Simulation summary

When Ag2PbPuBr8 (P-1) is calculated with r2SCAN+rVV10 shifted to the HSE06 gap, the calculated blueshift of the absorption onset from the bandgap is 0.04 eV, the threshold energy for direct absorption of 10 per micrometer is 4.09 eV, the direct contribution to the absorption coefficient at 589 nm is 4.0 per μm and the ideal PCE at 0.5 μm absorber thickness (direct transitions only) is 28.9 %. When PmYCl3 (C2/m) is calculated with r2SCAN+rVV10 shifted to the HSE06 gap (remark: 4f levels left out), the calculated blueshift of the absorption onset from the bandgap is 0.13 eV, the threshold energy for direct absorption of 10 per micrometer is 1.43 eV, the direct contribution to the absorption coefficient at 589 nm is 35 per μm and the ideal PCE at 0.5 μm absorber thickness (direct transitions only) is 28.6 %. When Tl2CeS3 (No. 12) is calculated with r2SCAN+rVV10 shifted to the HSE06 gap, the calculated blueshift of the absorption onset from the bandgap is 0.26 eV, the threshold energy for direct absorption of 10 per micrometer is 1.96 eV, the direct contribution to the absorption coefficient at 589 nm is 13 per μm and the ideal PCE at 0.5 μm absorber thickness (direct transitions only) is 26.3 %. We ran r2SCAN shifted to the HSE06 gap on MgScInS4 (No. 74) and found that its calculated blueshift of the absorption onset from the bandgap is 0.09 eV, its threshold energy for direct absorption of 10 per micrometer is 3.53 eV, its direct contribution to the absorption coefficient at 589 nm is 1.7 per μm and its ideal PCE at 0.5 μm absorber thickness (direct transitions only) is 22.0 %. We ran r2SCAN shifted to the HSE06 gap on LiMgPdF6 (P42nm) and found that its calculated blueshift of the absorption onset from the bandgap is 1.61 eV, its threshold energy for direct absorption of 10 per micrometer is 5.72 eV, its direct contribution to the absorption coefficient at 589 nm is 0.00 per μm and its ideal PCE at 0.5 μm absorber thickness (direct transitions only) is 2.4 %. We ran r2SCAN+rVV10 shifted to the HSE06 gap on InAsSe3 (No. 36) and found that its calculated blueshift of the absorption onset from the bandgap is 0.57 eV, its threshold energy for direct absorption of 10 per micrometer is 2.04 eV, its direct contribution to the absorption coefficient at 589 nm is 16 per μm and its ideal PCE at 0.5 μm absorber thickness (direct transitions only) is 16.5 %. We ran r2SCAN+rVV10 shifted to the HSE06 gap on BiCdI (P21/m) and found that its calculated blueshift of the absorption onset from the bandgap is 0.40 eV, its threshold energy for direct absorption of 10 per micrometer is 2.02 eV, its direct contribution to the absorption coefficient at 589 nm is 19 per μm and its ideal PCE at 0.5 μm absorber thickness (direct transitions only) is 22.8 %. We ran r2SCAN shifted to the HSE06 gap on FrNa2Cu3P2 (No. 166) and found that its calculated blueshift of the absorption onset from the bandgap is 0.01 eV, its threshold energy for direct absorption of 10 per micrometer is 2.09 eV, its direct contribution to the absorption coefficient at 589 nm is 12 per μm and its ideal PCE at 0.5 μm absorber thickness (direct transitions only) is 32.7 %. We ran r2SCAN shifted to the HSE06 gap on NaPuMo2O8 (No. 82) and found that its calculated blueshift of the absorption onset from the bandgap is 0.09 eV, its threshold energy for direct absorption of 10 per micrometer is 2.96 eV, its direct contribution to the absorption coefficient at 589 nm is 0.00 per μm and its ideal PCE at 0.5 μm absorber thickness (direct transitions only) is 11.9 %. We ran r2SCAN+U shifted to the HSE06 gap on InCrVF6 (No. 149) and found that its calculated blueshift of the absorption onset from the bandgap is 0.11 eV, its threshold energy for direct absorption of 10 per micrometer is 2.63 eV, its direct contribution to the absorption coefficient at 589 nm is 0.00 per μm and its ideal PCE at 0.5 μm absorber thickness (direct transitions only) is 7.8 %. When LiYI4 (No. 10) is calculated with r2SCAN shifted to the HSE06 gap with spin–orbit coupling, the calculated blueshift of the absorption onset from the bandgap is 1.03 eV, the threshold energy for direct absorption of 10 per micrometer is 4.05 eV, the direct contribution to the absorption coefficient at 589 nm is 0.00 per μm and the ideal PCE at 0.5 μm absorber thickness (direct transitions only) is 2.9 %. We ran r2SCAN shifted to the HSE06 gap on Cu2MgTiS4 (No. 121) and found that its calculated blueshift of the absorption onset from the bandgap is 0.09 eV, its threshold energy for direct absorption of 10 per micrometer is 2.47 eV, its direct contribution to the absorption coefficient at 589 nm is 1.6 per μm and its ideal PCE at 0.5 μm absorber thickness (direct transitions only) is 21.1 %. We ran r2SCAN+rVV10 shifted to the HSE06 gap on BOS (No. 1) and found that its calculated blueshift of the absorption onset from the bandgap is 1.20 eV, its threshold energy for direct absorption of 10 per micrometer is 3.34 eV, its direct contribution to the absorption coefficient at 589 nm is 0.00 per μm and its ideal PCE at 0.5 μm absorber thickness (direct transitions only) is 1.2 %. We ran r2SCAN+rVV10 shifted to the HSE06 gap on ordered Cd0.8Zn0.2Se (No. 160) and found that its calculated blueshift of the absorption onset from the bandgap is 0.05 eV, its threshold energy for direct absorption of 10 per micrometer is 2.99 eV, its direct contribution to the absorption coefficient at 589 nm is 5.0 per μm and its ideal PCE at 0.5 μm absorber thickness (direct transitions only) is 28.8 %. We ran r2SCAN+rVV10 shifted to the HSE06 gap on LaCuMgTe3 (No. 11) and found that its calculated blueshift of the absorption onset from the bandgap is 0.56 eV, its threshold energy for direct absorption of 10 per micrometer is 2.57 eV, its direct contribution to the absorption coefficient at 589 nm is 4.0 per μm and its ideal PCE at 0.5 μm absorber thickness (direct transitions only) is 21.3 %. When PbIBr (Pnma) is calculated with r2SCAN shifted to the HSE06 gap with spin–orbit coupling, the calculated blueshift of the absorption onset from the bandgap is 0.16 eV, the threshold energy for direct absorption of 10 per micrometer is 2.83 eV, the direct contribution to the absorption coefficient at 589 nm is 0.00 per μm and the ideal PCE at 0.5 μm absorber thickness (direct transitions only) is 8.9 %.